Calculated properties

r2SCAN-D4//ωB97X-D3(BJ) gives the gas-phase dissociation tBuCOOH → (CH3)3CCO2 + H (parent molecule: pivalic acid) (remark: not checked against measurements) a bond dissociation energy (BDE) at 0 K of 4.21 eV.
B2GP-PLYP-D3(BJ)//ωB97X-D3(BJ) predicts that the gas-phase dissociation PCl4 → PCl3 + Cl (remark: not checked against measurements) has a bond dissociation energy (BDE) at 0 K of 0.91 eV.
PBE0-D3(BJ)//ωB97X-D3(BJ) predicts that the gas-phase dissociation InFI2 → InFI + I (remark: not checked against measurements) has a bond dissociation energy (BDE) at 0 K of 2.54 eV.
PBE0-D3(BJ)//ωB97X-D3(BJ) gives the gas-phase dissociation RuO2I → RuOI + O (remark: not checked against measurements; a ground state's spin is unsure) a bond dissociation energy (BDE) at 0 K of 4.76 eV.